* Sc4SbTe3 (P6_3/mmc): r²SCAN average volume per atom 25.7 Å3/atom
* TcNi (I4_1/amd): r²SCAN net spin moment 0.00 μ_B/atom
* cubic KSnCl3: r2SCAN+rVV10 shear elastic modulus 9 GPa, E 25 GPa
* KZn(CO3)F (P-6c2): r2SCAN+rVV10 volumetric mass density 3.42 g/cm³, formation energy with respect to competing phases -24 meV atom⁻¹, cohesive energy Ec 4.86 eV per atom
* anti-Ruddlesden-Popper Sr4P2O (I4/mmm): AFQMC on cohesion (against r2SCAN+rVV10) AFQMC correction to the cohesive energy -0.26 eV per atom
* NaOCN (Cm): DD-RSH-CAM calculated energy band gap 8.99 eV
* ordered Ba1.5Sr1.5BiN (P6_3/mmc): HSE calculated energy band gap 1.31 eV
* ThRhSb (F-43m): r²SCAN ΔE (PbFCl-type phase − this phase) 208 meV atom⁻¹
* Zr4Co2In4Sb (P2/m): r²SCAN E_f -0.40 eV per atom
* AlN (F-43m): r²SCAN net spin moment 0.00 μ_B/atom
* Mg3NiO4 (Pm-3m): r2SCAN+DMFT at 600 K relative spectral weight of the magnetic ions at the poorer edge of that gap 41 %
* LiMgN (F-43m): r²SCAN average volume per atom 10.2 Å3/atom